Formula  Symmetry  Case  Theory  Remark  Result
Ga_Sn in free-standing monolayer 1T-SnS₂  -  -  hybrid DFT (HSE06)  not checked against measurements  formation energy of the neutral defect relative to solid Ga and α-Sn 1.11 eV
single Mo adatom on the Cu(111) surface whose outermost layer is one-quarter Au  -  -  DFT-PBEsol  the same calculation in r2SCAN+rVV10 missed its lab check on metal adatoms; the added element's arrangement is assumed  adsorption energy referenced to the isolated gas-phase atom (negative if bound) -2.928 eV
4H-SiC  P63mc  P on Si's site next to interstitial C, 4H polytype, charge 0, spin 1/2, on the hexagonal site of Si, about Cs symmetry, nucleus: C with 1 C at 1.40 Å, 1 P at 1.67 Å and 2 Si at 1.99 to 2.21 Å, part of the defect and with the most spin  r2SCAN on HSE06 geometries  in a test radical the isotropic part was over 25% off the all-electron value  ¹³C Fermi contact term a 74.3 MHz; ¹³C anisotropic hyperfine parameter b (A∥ = a + 2b) 47.5 MHz
c-boron arsenide  -  sodium incorporated on the boron sublattice (Na_{B})  DD-RSH-CAM  -  shortest Na–As bond length, q = +1 2.41 angstrom; sodium displacement from the lattice site in the +1 charge state 1.33 angstrom; shortest Na–As bond length, q = 0 2.37 angstrom; sodium displacement from the lattice site in the 0 charge state 0.81 angstrom; shortest Na–B bond length, q = -1 2.33 angstrom; sodium displacement from the lattice site in the -1 charge state 1.65 angstrom
hydroxylated monoclinic-phase HfO₂ (1̄11), OH site density 2.3 per nm² terminal plus 2.3 per nm² bridging  -  reaction O-SiMe2(NMe2)* + H2O → O-SiMe2(OH)* + HNMe2 (co-reactant's ligand exchange; following O-H* + SiMe2(NMe2)2 → O-SiMe2(NMe2)* + HNMe2; the grafted Si is bonded to one O of the surface), 1.31 nm² supercell  RPBE//r2SCAN+rVV10  r2SCAN+rVV10 missed its lab check on barriers; a higher saddle may lie on the way; the barrier may be largely the molecule's release from another site  barrier height referenced to the adsorbed state 1.59 eV; transition-state energy relative to the separated reactants 0.99 eV; ΔE‡_rev (adsorbed products) 2.11 eV
tantalum disilicide  P6₂22  off-center N on the Ta site  DFT-PBEsol  not checked against measurements  relative formation energy of N (most stable site = 0) under extreme Ta-rich conditions, at which a native defect forms at no energy cost 3.58 eV; relative formation energy of N (most stable site = 0) under extreme Si-rich conditions, at which a native defect forms at no energy cost 0.00 eV; formation energy relative to the most stable N site, at the midpoint of the chemical potential range 1.21 eV
zinc-blende GaAs  F-43m  interstitial C, charge 0, spin 1, about Cs symmetry  hybrid DFT (HSE06)  -  net unpaired spin on all arsenic atoms combined 0.96 electrons; net unpaired spin on all carbon atoms combined 0.79 electrons; net unpaired spin on all gallium atoms combined 0.24 electrons
h-boron nitride  -  carbon at an interstitial site (Cᵢ)  hybrid DFT (HSE06)  a lower state may be missing; the host's gap may be too narrow; this method missed its lab check  transition level ε(0/-) measured from the VBM 2.22 eV; transition level ε(0/-) measured down from the CBM 3.29 eV; transition level ε(-/2-) measured from the VBM 3.79 eV; transition level ε(-/2-) measured down from the CBM 1.72 eV
diamond cubic Si  Fd-3m  In on Si's site next to interstitial Si, in its lowest form at each charge  DFT (r2SCAN)  one charge would lose its carrier to a band  transition level ε(+/0) measured from the VBM 0.78 eV; rate of change with pressure of E_T − E_V for the (+1/0) level -5 meV/GPa; rate of change with pressure of E_C − E_T for the (+1/0) level -12 meV/GPa
Ga₂O₃ (amorphous)  -  nearest metal to an H on metal at interstitial H (charge -1)  r2SCAN ΔSCF  not checked against measurements; a learned potential made the glass; some sites aren't minima in HSE06; some sites include a lasting rearrangement of the glass; most sites probably have a lower form  site-to-site variation (1σ) in the Ga 2p core-level shift across the 16 sites where the atom in question is Ga 0.27 eV
vacancy of S beside a vacancy of S in free-standing monolayer PdS2 (pentagonal)  -  -  dielectric-dependent range-separated hybrid r2SCAN  such values missed their lab check  transition level ε(+/0) measured from the VBM 0.62 eV; transition level ε(+/0) measured down from the CBM 2.14 eV; vacuum-aligned ε(+1/0) -5.91 eV; transition level ε(0/-) measured from the VBM 2.03 eV; transition level ε(0/-) measured down from the CBM 0.73 eV; vacuum-aligned ε(0/-1) -4.50 eV
the reaction CH3C(CH3)O* → CH3C(CH2)O* + H* on N/Ti-terminated TiN(100)  -  -  harmonic transition-state theory on rev-vdW-DF2  this method missed its lab check on barriers  log₁₀ of the forward rate constant k_f (s⁻¹) at 200 °C 4.7; log₁₀ of the forward rate constant k_f (s⁻¹) at 300 °C 6.3; log₁₀ of the forward rate constant k_f (s⁻¹) at 400 °C 7.4; common logarithm of the rate constant of the back reaction in s⁻¹ per site, at 300 °C and unit coverages 5.3; log10 of the probability of reaction per surface impingement from the gas at 300 °C -4.1
clean (110)-oriented RuAl surface  -  F atom (bonded to C; one of 6 alike) of intact adsorbed hexafluoroacetylacetone (enol), coverage 1.00 × 10¹⁴ cm⁻²  r2SCAN on r2SCAN+rVV10 geometries  -  initial-state Bader charge of F (no core hole) -0.67 e; F Bader charge (core-hole state, incl. hole charge) 0.04 e; adsorbate Bader electron gain in the core-hole state (overstates charge transfer) 0.49; CLS_max − CLS_min for F 1s over like atoms (initial state) 0.35 eV
electron ionization of gaseous InCl₃(AsH₃) with neutral loss of InCl₃ to leave AsH₃⁺ and 2 free electrons  -  -  r2SCAN-D4//ωB97X-D3(BJ)  not checked against measurements  E_th (thermochemical, 0 K) 10.30 eV
carbon-bridged OSG (SiCOH) with bridging CH₂:O = 1:3 (model Si₃₂C₁₆O₄₈H₃₂)  -  one triplet O2 molecule, at the bottleneck of one cell, ring of 7 Si, 1 C and 6 O atoms, centered 2.02 Å from the nearest atom of the unperturbed glass, shortest contact O–H 2.19 Å  transition-state theory on r2SCAN+rVV10  not checked against measurements; the glass is a bond-switching model; the search can miss sites where the gas takes an electron or reacts; uncertain by an order of magnitude or more; a real film may be far more permeable  cell-specific log10 permeability (mol/(m s Pa), dilute gas, T = 25 °C) -29.5; cell-specific log10 permeability (mol/(m s Pa), dilute gas, T = 200 °C) -24.3; cell-specific log10 permeability (mol/(m s Pa), dilute gas, T = 400 °C) -21.6
Al(C₂H₅)Cl_ads → Al(C₂H₅)_ads + Cl_ads on aluminum-terminated Al₃Ti(110)  -  -  r2SCAN+rVV10//rev-vdW-DF2  this method puts whole depositions too far uphill  reaction energy with each species adsorbed separately 0.27 eV
polar orthorhombic (Pca21) ZrO2 with Sr on 3.12% of the cation sites and Ta on 6.25% of the cation sites  -  stress-free, one quasi-random Zr29Ta2SrO64 cell  r2SCAN+rVV10  -  mean Born effective charge on Ta atoms 6.30 e; mean Born effective charge on Zr atoms 5.38 e; mean Born effective charge on Sr atoms 2.64 e; mean Born effective charge on O atoms -2.68 e
LaAlO₃ in its perovskite form  -  (110) film, 0% epitaxial strain, C2/c structure  DFT (LDA)  not checked against measurements; its symmetry isn't settled  ΔE_strain relative to the unstrained structure 0.2 meV per formula unit; average in-plane stress (tensile positive) -0.4 GPa
*CH₃C(CH₃)N → *CH₃C(CH₂)N + *H on the Al/Ni-terminated NiAl(110) facet  -  -  optB88-vdW//rev-vdW-DF2  the same calculation in rev-vdW-DF2 missed its lab check  intrinsic activation energy of the surface step, from the adsorbed reactant 1.03 eV
substitutional F at the O site in a-InGaZnO with In:Ga:Zn = 3:1:1  -  oxygen position formerly bound to zinc (1.91 Å) and indium (2.02, 2.03 Å), electron chemical potential at the CBM, atomic references ½F₂ and ½O₂  HISS  a learned potential made the glass; not checked against measurements; one site in one model; the ion has left its site, so it's more like an interstitial near a neutral vacancy; includes a lasting rearrangement of the glass  defect formation energy, q = -1 1.21 eV
the reaction Ir(C2H4)2(acac)(g) + 3/2 HCHO(g) → Ir(s) + 7/2 C2H4(g) + 7/2 CO(g) + 2 H2(g)  -  acac: acetylacetonate  ωB97M(2) with measured sublimation enthalpies  the same calculation in ωB97M-V missed its lab check  enthalpy change of the reaction at 298 K 2.80 eV
gaseous Co(acac)2⁺  -  quintet, cation of: bis(acetylacetonato)cobalt  ωB97M-V//ωB97X-D3(BJ)  the triplet is spin-contaminated, so the true gap may differ much  ΔE_elec(triplet − quintet) 0.22 eV
Si–C bond-breaking reaction between H2O and the organosilicate low-k model compound Si(OH)₃-CH₃ in the aqueous phase  -  +3 explicit H2O, pure H2O, associative  PBE0-D3(BJ)/SMD//B3LYP-D4  this method missed its lab check  free energy of activation ΔG_act (25 °C, max. rise from reactants or any prior minimum) 201.1 kJ/mol; decadic logarithm of the Eyring–Polanyi rate per bond in s⁻¹ at 25 °C in neat water -22.4
the gas-phase reaction TiCl3Br → TiCl2Br + Cl  -  -  a collision-limit estimate on PBE0-D3(BJ)  not checked against measurements  upper-bound log10 k(p→∞) at 200 °C, with k in s⁻¹ -23.3; upper-bound log10 k(p→∞) at 300 °C, with k in s⁻¹ -16.3; upper-bound log10 k(p→∞) at 400 °C, with k in s⁻¹ -11.3